Simulation summary

Task: estimate the DFT (r2SCAN) result for La2 Pd4 Si3 Zn1 (P-4m2).
Answer: average Bader charge of La 1.60 e, average Bader charge of Pd -0.94 e, average Bader charge of Zn 0.25 e and average Bader charge of Si 0.10 e

Q: What does DFT (r2SCAN) give for Hf1 Mo1 O6 Sn1 (P42nm)?
A: The average Bader charge of Hf is 2.75 e, the average Bader charge of Sn is 2.58 e, the average Bader charge of Mo is 2.36 e and the average Bader charge of O is -1.28 e.

Q: What does r2SCAN+rVV10 give for Na2YCl5 (Cmcm)?
A: The average Bader charge of Na is 0.89 e, the average Bader charge of Y is 2.19 e and the average Bader charge of Cl is -0.79 e.

Q: What does r2SCAN+rVV10 give for Br8 Cs1 H2 V1 (P-1)?
A: The average Bader charge of Cs is 0.86 e, the average Bader charge of V is 1.78 e, the average Bader charge of H is 0.22 e and the average Bader charge of Br is -0.38 e.

Q: What does r2SCAN+rVV10 give for Bi2 Cu2 La1 O4 Se2 (I4/mmm)?
A: The average Bader charge of La is 2.18 e, the average Bader charge of Bi is 1.83 e, the average Bader charge of Cu is 0.43 e, the average Bader charge of O is -1.30 e and the average Bader charge of Se is -0.76 e.

Task: estimate the r2SCAN+U result for K3 O4 Pu1 (Cmmm).
Answer: average Bader charge of K 0.82 e, average Bader charge of Pu 2.48 e and average Bader charge of O -1.24 e

Task: estimate the DFT (r2SCAN) result for Bi1 C2 Mg1 Zr4 (P-6m2).
Answer: average Bader charge of Zr 1.36 e, average Bader charge of C -2.26 e and average Bader charge of Bi -0.89 e

Task: estimate the DFT (r2SCAN) result for Bi4 Mg1 O8 (P1).
Answer: average Bader charge of Bi 2.08 e, average Bader charge of Mg 1.75 e and average Bader charge of O -1.26 e

Task: estimate the r2SCAN+rVV10 result for Hf4 Sr1 Te8 (C2/m).
Answer: average Bader charge of Sr 1.48 e, average Bader charge of Hf 1.75 e and average Bader charge of Te -1.06 e

Q: What does DFT (r2SCAN) give for Mg3RuO6 (R-3)?
A: The average Bader charge of Mg is 1.76 e, the average Bader charge of Ru is 2.29 e and the average Bader charge of O is -1.26 e.

Task: estimate the r2SCAN+rVV10 result for FrZnCmTe3 (Cmcm).
Answer: average Bader charge of Fr 0.79 e, average Bader charge of Zn 0.53 e, ⟨q_Bader⟩(Cm) 1.65 e and average Bader charge of Te -0.99 e

Task: estimate the DFT (r2SCAN) result for P1 Rh1 Te1 (P213).
Answer: average Bader charge of Rh -0.07 e, average Bader charge of P -0.18 e and average Bader charge of Te 0.25 e

Task: estimate the DFT (r2SCAN) result for HoMoO4F (P21/c).
Answer: average Bader charge of Ho 2.33 e, average Bader charge of Mo 2.78 e, average Bader charge of O -1.08 e and average Bader charge of F -0.80 e

Task: estimate the DFT (r2SCAN) result for Eu1 Mn2 P2 (P-3m1).
Answer: average Bader charge of Eu 1.42 e, average Bader charge of Mn 0.86 e and average Bader charge of P -1.57 e

Q: What does DFT (r2SCAN) give for Pt7 Sc1 Si2 (I4/mmm)?
A: The average Bader charge of Sc is 1.74 e, the average Bader charge of Pt is -0.71 e and the average Bader charge of Si is 1.63 e.

Task: estimate the DFT (r2SCAN) result for Ga2 In1 S6 Y1 (C2/c).
Answer: average Bader charge of Y 2.07 e, average Bader charge of In 1.48 e, average Bader charge of Ga 1.36 e and average Bader charge of S -1.05 e

Task: estimate the DFT (r2SCAN) result for Ag5 La6 Mg1 (Immm).
Answer: average Bader charge of La 1.21 e, average Bader charge of Mg -0.03 e and average Bader charge of Ag -1.44 e

Q: What does r2SCAN+rVV10 give for In1 P2 Rb2 S7 (C2/m)?
A: The average Bader charge of Rb is 0.85 e, the average Bader charge of In is 1.45 e, the average Bader charge of P is 1.50 e and the average Bader charge of S is -0.88 e.

Q: What does DFT (r2SCAN) give for CaNi5Zn7 (Imm2)?
A: The average Bader charge of Ca is 1.36 e, the average Bader charge of Ni is -0.38 e and the average Bader charge of Zn is 0.07 e.

Q: What does DFT (r2SCAN) give for In4 La1 Mg1 Pd2 (Amm2)?
A: The average Bader charge of La is 1.42 e, the average Bader charge of Mg is 1.48 e, the average Bader charge of Pd is -1.25 e and the average Bader charge of In is -0.10 e.

Q: What does r2SCAN+rVV10 give for C10H10N2O6 (P21/c)?
A: The average Bader charge of C is 0.70 e, the average Bader charge of H is 0.30 e, the average Bader charge of O is -1.21 e and the average Bader charge of N is -1.33 e.

Task: estimate the r2SCAN+rVV10 result for C6H9NO6 (Cc).
Answer: average Bader charge of C 1.00 e, average Bader charge of H 0.29 e, average Bader charge of O -1.25 e and average Bader charge of N -1.07 e

Q: What does DFT (r2SCAN) give for monoclinic Cu2GeS3 (Cc)?
A: The average Bader charge of Cu is 0.55 e, the average Bader charge of Ge is 1.30 e and the average Bader charge of S is -0.80 e.

Q: What does DFT (r2SCAN) give for Pd6Ag2Au (Fmmm)?
A: The average Bader charge of Pd is -0.03 e, the average Bader charge of Ag is 0.18 e and the average Bader charge of Au is -0.19 e.